Computed values

When Ir$_{4}$Ni$_{3}$PdGe$_{3}$Si$_{5}$ [Pm, monoclinic] is calculated with GGA-PBE (remark: doubtful: it includes the strain energy of another functional's geometry), the energy of mixing from Ir4Ni4Ge3Si5 and Ir4Pd4Ge3Si5 in the Pm structure is 4.586 meV/atom.